Calculated properties

| formula | symmetry | method | result |
|---|---|---|---|
| Zn₂CdHgS₃Se | Pm | HSE06 | mean bond length at the Cd site for 4-fold coordination 2.556 Å; mean bond length at the Zn site for 4-fold coordination 2.396 Å |
| Mg₂ZnCdSe₄ | Cm | r²SCAN | mean bond length at the Cd site for 4-fold coordination 2.637 Å; mean bond length at the Zn site for 4-fold coordination 2.487 Å |
| Cd₂PbHgSTe₃ | Pm | HSE06 | mean bond length at the Cd site for 4-fold coordination 2.808 Å; mean bond length at the Pb site for 4-fold coordination 3.002 Å |
| ZnCd2O3 | Cmc21 | r²SCAN | mean bond length at the Cd site for 4-fold coordination 2.203 Å |
| Cd₂HgMgSSe₃ | Pm | r²SCAN | mean bond length at the Cd site for 4-fold coordination 2.635 Å; mean bond length at the Hg site for 4-fold coordination 2.642 Å |
| Mg3CdSe4 | Cm | r²SCAN | mean bond length at the Cd site for 4-fold coordination 2.649 Å; mean bond length at the Mg site for 4-fold coordination 2.576 Å |